rVV10 predicts that C4H5F2NO2 [P21/c] has an electron effective mass of 3.05 m_e.